Calculated properties

At the PET-MAD-S 1.6 (machine-learned potential) level, ordered Hf₀.₂Zr₀.₈N (#166) shows a formation energy of -2.0 eV/atom. According to PBE+D3, the (101̄0) surface of w-AlN (d_slab = 8.1 Å) has a valence band maximum below the vacuum level of 5.6 eV. Experiment gives AlN (P63mc) an ionisation energy of 9.5 eV (air-exposed epitaxial film, unchanged after sputter and anneal, synchrotron ARUPS). At the PBEsol level, the (11-20) surface of Al2SbP (R3m) (6.2 Å film) shows an average distance from each atom to its closest neighbor of 2.425 Å, a film thickness measured between the outermost atomic centers of 4.912 Å and a minimum nearest-neighbour distance of 2.323 Å. At the r2SCAN+rVV10 level, a Sn substitutional on Ga (Sn_Ga) in Zr₃Nb₂Ga₃ (#193) (site fraction 1/12) (remark: doubtful: it includes the strain energy of another functional's geometry) shows a substitution energy of 0.0 eV. According to r²SCAN, the (0001) surface of LiAg₂ (#164) (d_slab = 13.7 Å) has a density of states within about 0.2 eV of the Fermi energy of 0.283 states/eV per atom. At the r²SCAN level, GaAl₂As₃ (#156) shows a formation energy of -0.6 eV/atom. At the revPBE+D3 level, a 2D sheet of ordered InSe₀.₇₅S₀.₂₅ (#12) (1 layer thick) shows a me* of 0.21 m0. At the PBE level, the (010) surface of NbVP₂ (#44) (d_slab = 6.6 Å) shows a density of states within about 0.2 eV of the Fermi energy of 0.653 states/eV per atom. At the PBE+D3 level, the (101̄0) surface of ordered ZnS₀.₅Se₀.₅ (#186) (d_slab = 10.3 Å) (remark: doubtful: it includes the strain energy of another functional's geometry) shows an E_surf of 0.7 J m⁻². At the MACE-MPA-0 (machine-learned potential) level, TiGe₃N₄O₂ (#1) shows a bulk modulus of 48 GPa. According to r²SCAN, 4H-Ag (P63/mmc) has a density of states within about 0.4 eV of the Fermi energy of 0.260 states/eV per atom and a largest normal-mode wavenumber at the simulation cell's Brillouin-zone center of 165.8 cm-1. According to LDA, the (110) surface of B2 AlRu (d_slab = 6.3 Å) has a WF of 5.0 eV. According to HSE06@PBE, the (100) surface of MgTa2O6 (P42/mnm) (9.5 Å film) has an electron affinity of 4.2 eV. According to PBE+D3(BJ), a sheet of Sn2PtS2Se4 (Cm) (2 layers) has a cleavage energy Ecl of 0.4 J m⁻². At the r²SCAN level, a 2D sheet of MoW₂Se₃Te₃ shows a calculated bandgap of 1.3 eV. At the r2SCAN+D3(BJ)-ATM level, a neutral Nb vacancy defect (Vac_Nb) (site 1 of 3) in TaNb₃S₄Se₄ (#156) (36-atom cell, chemical potentials of the pure elements) (remark: doubtful: it includes the strain energy of another functional's geometry) shows an E_form of 5.5 eV.